Computed values

r2SCAN+D4 predicts that PI3·H2O (space group No. 8) has a magnetic moment per atom of 0.0 μB per atom.
r2SCAN predicts that Cu4TiS4 (space group No. 121) (NM calculation) has a V/N of 17 Å^3/atom.
HSE06 gives anti-Ruddlesden-Popper Sr4Sb2O (space group I4/mmm) a calculated band gap E_g of 1.5 eV.
r2SCAN predicts that the alpha-ZrPt(0 1 0) surface has a WF of 3.8 eV.
r2SCAN gives TiBeGe (space group No. 194) a shear modulus of 97.7 GPa and a Young's modulus of 235 GPa.
r2SCAN+rVV10 predicts that NbS2Br2 (space group No. 2) has a crystal density of 4.30 g/cm³, an E_hull (compound itself excluded from the hull) of -52 meV per atom and a cohesive energy E_c of 4.19 eV per atom.
HSE06 gives Ga4(BO3)3F3 (space group No. 3) a calculated smallest valence-to-conduction band separation at the same k-point of 6.21 eV.
PBE predicts that ThVN3 (space group No. 62) has a calculated band gap E_g of 0.0 eV.
r2SCAN predicts that Li7Cd4Al2P7 (space group P1) has a magnetic moment per atom of 0.0 μB per atom.
r2SCAN+rVV10 predicts that BaZnSn2S6 (space group No. 1) has a V/N of 25 Å^3/atom.
r2SCAN gives Hf2SnN MAX phase (space group No. 194) a V/N of 17 Å^3/atom.
r2SCAN+rVV10 predicts that MnSc2O2I4 (space group No. 115) has a largest atomic magnetic moment of 4.29 μ_B, a magnetic polarization J of 0.00 T and an energy gain of the FM state over the most stable alternative spin configuration of -112 meV per magnetic atom.